First-principles data

Within r2SCAN, HfTa4Ru5 in P4/mmm is found to have an atomic volume of 16.0 A^3/atom. Within r2SCAN+rVV10, Y8AuGe3Te4 in R-3m, no. 166 is found to have an absorptive part of the interband relative permittivity at 3 eV of 9.0 and an absorptive part of the interband relative permittivity at 5 eV of 9.2. Within r2SCAN, YTi2TaO8 in C2/m, no. 12 is found to have a bulk elastic modulus of 148 GPa. CsPtHCl6 in P1, no. 1 was studied in r2SCAN+rVV10, where its me* equals 2.10 m_0. Bi3VO7 in P-1 was studied in r2SCAN, where its bulk elastic modulus equals 36 GPa. Ni2Cu3Au2 in C2/m, no. 12 was studied in r2SCAN, where its formation energy per atom equals 0.03 eV/atom. Within r2SCAN, AgNiCo4S8 in F-43m, no. 216 is found to have an atomic volume of 15.6 A^3/atom. Rb2Li2PbO4 in C2/m, no. 12 was studied in r2SCAN, where its absolute value of the nuclear quadrupole coupling constant of lithium equals 0.140 MHz, its highest nuclear quadrupole resonance frequency of lithium equals 0.073 MHz, its principal EFG component Vzz at the Pb site equals 20.3 ×10²¹ V/m² and its ηQ(Pb) equals 0.89.